First-principles data

r2SCAN+rVV10 run on isolated slab of 8 cation layers cleaved from bulk α-Al2O3 (corundum, R-3c) along the (0001) plane, indexed on a 4.8 × 4.8 × 13.0 Å cell, with 1 × (3 O replaced by 2 N) on each face per 20 Å² cell (remark: not checked against measurements; it may have no barrier to the lower form; only metastable) finished: mean bond length of N bound to 5 cations (at the face with the higher vacuum level) = 1.95 Å, mean Bader charge of N bound to 5 cations (at the face with the higher vacuum level) = -2.40 e, mean bond length of O bound to 3 cations (at the face with the higher vacuum level) = 1.82 Å, mean Bader charge of O bound to 3 cations (at the face with the higher vacuum level) = -1.65 e